Computed values

- PbCoRuO6 (11-20) surface (P312, #149), 10.1 Å slab: r2SCAN (remark: doubtful) ionization potential (IP) 6.38 eV
- CrCuSr2O3S (100) surface (P4/nmm, #129), 7.7 Å slab: PBEsol ionization potential (IP) 2.72 eV
- BiSeBr (bismuth selenobromide), substitutional Sb on the Se site in a sheet, sublattice concentration 1/12: HISS (remark: doubtful) ionization potential (IP) 6.56 eV
- Bi2Ti2O7 (bismuth pyrotitanate) (C2/m, #12), (110) face, 11.2 Å slab: LDA ionization potential (IP) 6.48 eV